DFT results

(101) surface of α-cristobalite SiO2 with 4.9 Q³ silanols/nm², band of the bend of OH bonded to Ga and Si (one mode per cell) at the reacting site after the step O-H* + GaMe3 → O-GaMe2* + CH4, lateral cell size 1.6 nm²
functional: DFT-PBEsol
remark: such values missed their lab check in r2SCAN+rVV10; the product may have lower forms
harmonic frequency: 1072 1/cm

diamond cubic Si (space group Fd-3m), Ge on Si's site next to interstitial C, charge +1, Cs symmetry, local vibrational mode: the highest of 2
functional: DFT (r2SCAN)
harmonic vibrational frequency: 879 1/cm
harmonic frequency calculated in the 64-atom host supercell with one k-point: 881 1/cm
harmonic frequency with ¹³C substituted for ¹²C at the defect C atom: 853 1/cm
wavenumber ν̃ in the harmonic approximation (Si-30 replacing one Si-28 atom 1.77 Å away from the defect's C): 874 1/cm

Ge(001)-2×1 with adsorbed H on all spectator sites, band of the rock of SiH3 bonded to Ge (4 modes per cell) at the reacting site after the step Si2H6(g) → SiH3* + SiH3* (at the two atoms of one dimer (bare Ge and bare Ge)), lateral cell size 2.6 nm²
functional: DFT-PBEsol
remark: the product may have lower forms
intensity-weighted harmonic frequency ΣI_iω_i/ΣI_i: 471 1/cm

β-Si3N4, Si_N-Hf_Si, charge +3, Cs symmetry, local vibrational mode: the highest of 3 found about its light atoms, mainly a stretch of N-Si
functional: RPBE at r2SCAN's lattice
remark: further local modes may be missing; may lie within the host's longitudinal optical band
harmonic vibrational frequency: 1141 1/cm

HfO2 (space group Pca21), interstitial H, charge -1, C1 symmetry, local vibrational mode: the 2nd highest of 3
functional: HSE06 at r2SCAN's lattice
harmonic frequency calculated in the 96-atom host supercell with one k-point: 1359 1/cm

surface-hydroxylated α-Al2O3(0001) with bridge-bonded OH at an areal density of 15.3 nm⁻², band of the bend of OH bonded to two Al and Mo (the 3rd highest in wavenumber of 4 such; one mode per cell) at the reacting site after the step O-H* + MoOCl4 → O-MoOCl3* + HCl, lateral cell size 1.4 nm²
functional: rev-vdW-DF2
remark: such values missed their lab check in r2SCAN+rVV10; the product may have lower forms
harmonic frequency: 861 1/cm